MgGaAlO4 [Imma], neutral Mg vacancy, 28-atom cell
functional: PBEsol
largest spin moment on one atom: 0.399 μB

Re2CrMoO12 [I4/mmm]
functional: PBE
remark: doubtful: the cell and its end members may not have kept one structure
energy of mixing from ReMoO6 and ReCrO6 in the P4/mmm structure: -12.47 meV/atom